Calculated properties

We ran r²SCAN on interstitial Ni in Ruddlesden-Popper Ba2ZrO4 in I4/mmm and found that its E_b of one added Ni atom is -3.02 eV, its ΔV_rel(Ni_i) is 10.0 Å3 and its change in total cell magnetisation on addition of one nickel atom is 0.00 μB.
We ran DD-RSH-CAM on chrysoberyl (BeAl₂O₄) and found that its calculated smallest vertical gap relative to the band gap E_g, both from DD-RSH-CAM is 0.00 eV.